Calculated properties

Task: estimate the rev-vdW-DF2 result for an ordered monolayer of the thiol C12H10S (R-SH → RS* + ½ H2, R = biphenyl-4-yl) on bare Co(0001) (3.81 molecules per nm², 2 per cell).
Answer: avg. no. of bonds to substrate 3 per molecule and average length of the bonds between the molecule's sulfur and surface cobalt 2.29 Å

Task: estimate the rev-vdW-DF2 result for an ordered monolayer of the phosphonic acid C6H2F5O3P (R-PO(OH)2 → RPO3H* + ½ H2, R = pentafluorophenyl) on clean rhodium (111) surface (packing density 2.68 molecules/nm², 1 per supercell).
Answer: avg. no. of bonds to substrate 3 per molecule and average length of the bonds between the molecule's oxygen and surface rhodium 2.24 Å

Task: estimate the rev-vdW-DF2 result for an ordered monolayer of the aminosilane C10H12F5NSi (O-H* + R-SiMe2(NMe2) → O-SiMe2R* + HNMe2, R = pentafluorophenyl) on β-phase Si3N4(0001) (areal densities: OH 6.0 nm⁻², NH 6.0 nm⁻²) (packing density 2 molecules/nm², 1 per supercell).
Answer: avg. no. of bonds to substrate 1 per molecule and Si–O adsorption bond length (Si of the molecule, O of the surface) 1.66 Å

Task: estimate the rev-vdW-DF2 result for an ordered monolayer of the sulfonic acid C6H6O3S (R-SO3H → RSO3* + ½ H2, R = phenyl) on clean platinum (111) surface (packing density 4.28 molecules/nm², 2 per supercell) (remark: includes a rearrangement of the surface).
Answer: avg. no. of bonds to substrate 3 per molecule and average length of the bonds between the molecule's oxygen and surface platinum 2.29 Å